{"formula": "monoclinic Ga7InP7As", "sg": "#8", "case": "neutral antisite P on the Ga sublattice (P_Ga) (site 3 of 4), calculated in a cell of 32 atoms", "xc": "DFT-HSE06", "theoretical widest gap near the Fermi level [eV]": 0.933, "theoretical gap between filled and empty levels [eV]": 0.723}
{"formula": "orthorhombic intermetallic TaNbW2Co12", "sg": "#25", "case": "neutral vacancy on the Co sublattice (V_Co) (site 2 of 8), calculated in a cell of 32 atoms", "xc": "DFT-PBEsol", "density of states within about 0.4 eV of the Fermi level [states/eV per atom]": 0.956, "spin polarisation near the Fermi level [%]": -5.20, "net spin moment of the cell [μB]": 2.719, "largest spin moment on one atom [μB]": 0.351}
{"formula": "tetragonal intermetallic Ti4AuZn", "sg": "#123", "xc": "N12", "density of states within about 0.4 eV of the Fermi level [states/eV per atom]": 0.882}
{"formula": "tetragonal Al2Sc6CN", "sg": "#139", "case": "substitutional Ge on the Al site (Ge_Al), 1 in every 6 substituted", "xc": "vdW-DF3-opt2", "remark": "doubtful: it includes the strain energy of another functional's geometry", "substitution energy [eV]": -0.77}
{"formula": "cubic Ba2TiRuO6 (barium titanium ruthenium oxide)", "sg": "#225", "case": "neutral antisite Ru on the Ti sublattice (Ru_Ti), calculated in a cell of 40 atoms", "xc": "DFT-PBEsol", "density of states within about 0.4 eV of the Fermi level [states/eV per atom]": 0.602}
{"formula": "trigonal Zn5MgSe4Te2", "sg": "#157", "xc": "PET-OMAD-S (machine-learned potential)", "elastic constant C44 [GPa]": 18.66, "Poisson's ratio (Hill average)": 0.320, "longitudinal speed of sound in a polycrystal [km/s]": 4.048, "transverse speed of sound in a polycrystal [km/s]": 2.082, "elastic Debye temperature [K]": 237.9}
{"formula": "rhombohedral ZrCo3B2 (zirconium cobalt boride)", "sg": "#166", "case": "substitutional Ti on the Zr site (Ti_Zr) (site 1 of 2), 1 in every 6 substituted", "xc": "DFT-r2SCAN", "substitution energy [eV]": 0.18}
{"formula": "BaMg3", "sg": "P63/mmc", "xc": "SevenNet-0 (machine-learned potential)", "volume [Å³/atom]": 32.7}
{"formula": "GaAl2BP4", "sg": "P3m1", "case": "(11-20) surface, 9.2 Å film", "xc": "DFT-r2SCAN", "electron affinity [eV]": 3.96}
{"formula": "tetragonal intermetallic LaY2Sc2", "sg": "#127", "case": "(100) face, 9.1 Å thin film", "xc": "DFT-HSE06", "remark": "doubtful: it includes the strain energy of another functional's geometry", "surface energy [J/m2]": 0.95}
{"formula": "h-gallium monotelluride", "case": "substitutional Pb on the Te site (Pb_Te), 1 in every 16 substituted", "xc": "HSE06+D3(BJ)", "remark": "doubtful", "substitution energy [eV]": 2.56}
{"formula": "cubic LiInRh4O8 (lithium indium rhodium oxide)", "sg": "#216", "case": "neutral F interstitial (F_i), pure-element reservoirs, 28-atom supercell", "xc": "DFT-PBEsol", "defect formation energy [eV]": -1.27}
{"formula": "L21 Co2MnGe", "case": "substitutional Cd on the Mn site (Cd_Mn), 25% Cd doping", "xc": "DFT-PBEsol", "density of states within about 0.4 eV of the Fermi level [states/eV per atom]": 0.517, "spin polarisation near the Fermi level [%]": 41.47, "net spin moment of the cell [μB]": 15.03, "largest spin moment on one atom [μB]": 2.846}
{"formula": "In2PAs", "sg": "R3m", "xc": "DFT-r2SCAN", "lattice constant a [Å]": 4.247, "lattice constant c [Å]": 83.26}
{"formula": "SrGa2Al", "sg": "Pnma", "case": "(010) surface, 10.4 Å film", "xc": "DFT-HSE06", "remark": "doubtful", "density of states within about 0.2 eV of the Fermi level [states/eV per atom]": 0.325}
{"formula": "ZrS2", "sg": "R-3m", "case": "sheet, 4 layers", "xc": "DFT (LDA)", "mean electron mass [m_e]": 0.41}
{"formula": "monoclinic Ga2SSeTe", "sg": "#8", "xc": "DFT-PBEsol", "mean electron mass [m_e]": 0.15}
{"formula": "Hg3ZnSe2Te2", "sg": "R3m", "case": "neutral Hg vacancy (site 3 of 3), 32-atom cell, from the pure elements", "xc": "SevenNet-0+D3(BJ) (machine-learned potential)", "defect formation energy [eV]": 0.39}
{"formula": "orthorhombic In2AsPS6", "sg": "#44", "xc": "SevenNet-l3i5 (machine-learned potential)", "volume [Å³/atom]": 27.8}
{"formula": "SrSiAs2", "case": "(110) film, about 10 Å thick (on the ordered crystal's own axes)", "xc": "DFT (LDA)", "electron affinity [eV]": 3.39}
{"formula": "intermetallic TaNb2Co9", "case": "(0001)-oriented slab, ≈12-Å-thick layer, indices in the ordered crystal's lattice basis", "xc": "SCAN+rVV10", "density of states within about 0.2 eV of the Fermi level [states/eV per atom]": 0.458, "spin polarisation near the Fermi level [%]": -40.79, "largest spin moment on one atom [μB]": 1.320}
{"formula": "orthorhombic MgCd2Se3 (magnesium cadmium selenide)", "sg": "#44", "xc": "N12", "remark": "doubtful: it includes the strain energy of another functional's geometry", "energy of formation [eV/atom]": -0.70}
{"formula": "Si2GeO6", "sg": "C2", "xc": "MACE-MPA-0 (machine-learned potential)", "volume [Å³/atom]": 13.6}
{"formula": "tetragonal PbTiO3", "sg": "P4mm", "case": "Ru substituting for Pb, 1 in 8", "xc": "DFT-r2SCAN", "net spin moment of the cell [μB]": 2}